ZrTi2VN4 in R-3m, S substituting for N (next to 3 Ti and 3 Zr), 1 in 16 | r²SCAN+D3(BJ)-ATM | substitution energy: 2.31 eV
PtCuAl6 in Pmmm, No. 47, Au_Pt center, 16.7% Au | GGA-PBEsol | density of states within about 0.4 eV of the Fermi level: 0.339 states/eV per atom
A15 Nb3Te, Al_Nb center, 1 in 24 | GGA-PBEsol | density of states within about 0.4 eV of the Fermi level: 0.558 states/eV per atom
L12 VCo3 | HSE12s | density of states within about 0.4 eV of the Fermi level: 0.373 states/eV per atom
anti-ReO3 copper nitride, Sc_Cu center, 1 in 24 | r²SCAN (remark: doubtful: the moment doesn't fit the electron count, so bands are partly filled on this k-mesh) | net spin moment of the cell: 0.707 μB | largest spin moment on one atom: 0.096 μB
In6Ga12As3Bi2Sb13 in P31m, middle pair | DFT-LDA (remark: doubtful: it includes the strain energy of another functional's geometry) | interaction energy of the pair (negative for attraction): -0.043 eV
(100)-oriented La2Ni2Ga surface in Cmmm, No. 65, 5.9 Å film | r²SCAN | calculated band gap: 0.00 eV
ScZn2 in P6/mmm, (11-20) surface, 8.6 Å film | GGA-PBEsol | density of states within about 0.2 eV of the Fermi level: 1.111 states/eV per atom
CaAu4Ag2 in I4/mmm, (101) surface, 4.3 Å film | GGA-PBEsol | surface energy: 1.11 J/m2
BaHg2 in Imma, No. 74 | GGA-PBEsol | density of states within about 0.4 eV of the Fermi level: 0.695 states/eV per atom
Y4AsSe3 in I4/mmm, S substituting for Se (site 1 of 2), 1 in 12 | GGA-PBEsol | substitution energy: -0.44 eV
In2SeS in P63mc, No. 186, neutral v_In center (site 2 of 4), 48-atom cell, from the pure elements | rVV10 | defect formation energy: 2.61 eV
Ti5Te4 in I4/m, No. 87, neutral v_Te center, 27-atom cell, Ti-rich | r²SCAN | defect formation energy: 2.17 eV
Sc2HfP2 in P4/mbm, No. 127, Te_P center, 1 in 16 | AM05 | density of states within about 0.4 eV of the Fermi level: 0.704 states/eV per atom
PbSnSSe in Cm, No. 8, Te_Se center (next to 2 Pb and 3 Sn), 1 in 6 | GW (G₀W₀@r²SCAN) | calculated widest gap near the Fermi level: 1.008 eV | calculated gap between filled and empty levels: 1.008 eV
(001)-oriented CaRhBi surface in Pnma, No. 62, 15.9 Å film | GGA-PBEsol (remark: doubtful: this method may have relaxed the cell to another structure than the given one) | surface energy: 1.07 J/m2
Li3LaAu4 in C2/m, No. 12 | optPBE-vdW | density of states within about 0.4 eV of the Fermi level: 0.378 states/eV per atom
Fe3Al, (10-10) film, about 9 Å thick ({10-10} on the underlying hexagonal axes), with Ni for the outermost Fe | HSE | density of states within about 0.2 eV of the Fermi level: 0.336 states/eV per atom | spin polarisation near the Fermi level: -23.27 % | largest spin moment on one atom: 3.050 μB
AgGaTe2 in I-42d, Hf substituting for Ag, 1 in 8 | GGA-PBEsol (remark: doubtful) | net spin moment of the cell: 1.014 μB | largest spin moment on one atom: 0.328 μB
CoVO4 in Cmcm, No. 63, Se_O center (2-fold site), 1 in 24 | GGA-PBEsol | calculated gap between filled and empty levels: 0.188 eV
(100)-oriented BaAl2Ge2 surface in I4/mmm, No. 139, 8.5 Å film | vdW-DF2 | work function: 4.04 eV
NbAu2Zn3 in P4/mmm, (101) surface, 8.3 Å film | r²SCAN | surface energy: 1.34 J/m2
(11-20)-oriented YCuS2 surface in P3m1, No. 156, 3.9 Å film | r²SCAN | ionization energy: 4.95 eV
La2SeSTe4 in Amm2, No. 38, 2D form, 2 layers | r²SCAN+D3(BJ) (remark: doubtful: the differences between the cells may be largely numerical noise or rounding) | work function: 4.96 eV
(010)-oriented CuBSe2 surface in Pna21, No. 33, 7.3 Å film | N12-SX | electron affinity: 3.07 eV
Pt4PdCu4 in I4/mmm, No. 139 | EAM (force field) | lowest optical phonon at the zone centre (negative if imaginary): 73.89 cm⁻¹
Rb2TeSeS4 in P1, No. 1 | r²SCAN | shear modulus (Hill average): 6.81 GPa | Young's modulus (Hill average): 18.02 GPa | highest zone-centre vibration of the computed cell: 475.6 cm⁻¹ | energy of mixing from RbSeS2 and RbTeS2 in the P1 structure: -16.08 meV/atom | Poisson's ratio (Hill average): 0.324 | longitudinal speed of sound in a polycrystal: 2.811 km/s
FrNa2SbS4 in I-42m, No. 121, P_Sb center, 1 in 4 | r²SCAN | lattice constant a: 7.317 Å | lattice constant c: 9.031 Å | mean distance from the doped site to its 4 nearest neighbours: 2.060 Å | change in volume per atom: -2.139 %
(110)-oriented VMoRu surface in P4/nmm, No. 129, 8.5 Å film | HSE | work function: 4.62 eV
(100)-oriented HfZrZn4 surface in Immm, No. 71, 4.3 Å film | DFT-LDA | work function: 4.47 eV
H3SBr in R3m | PBEsol+D3 (remark: doubtful: it relaxed to a cell whose proportions differ from the given one's by over 8%) | elastic constant C44: 13.46 GPa | Poisson's ratio (Hill average): 0.310
BaInTaO5 in C2/c, No. 15 | r²SCAN+D3(BJ)-ATM | calculated smallest direct gap: 3.290 eV